DFT results

- As-vacancy defect close to the Al2O3-on-GaAs(001) interface (GaAs termination: Ga), 1.7 Å into GaAs from interface 1 (cation-terminated top (001) face of GaAs, in contact with Al2O3): TASK (remark: one site in one model; the defect moves or rebonds away from this site; includes a wider rearrangement of the stack; a lower state of another sort isn't counted; the same calculation in HSE06 missed its lab check) trap energy E_T − E_V for the +1/-1 transition, with respect to the GaAs valence band 0.80 eV